Calculated properties

detailed balance with unit sticking on r²SCAN+rVV10//rev-vdW-DF2 run on c-CH2CH2CH2CH2CH2CH2CHCH/Cu(111) (remark: the same calculation in rev-vdW-DF2 missed its lab check on binding energies) finished: log10 of the desorption rate constant in s⁻¹ at 200 °C = 6.2, log10 of the desorption rate constant in s⁻¹ at 300 °C = 8.0, log10 of the desorption rate constant in s⁻¹ at 400 °C = 9.3